Computed values

| Compound | Symmetry | Theory | N(E) within ~0.4 eV of E_F [states/eV per atom] |
|---|---|---|---|
| Ta3Co8Al | C2/m | GGA-PBEsol | 0.636 |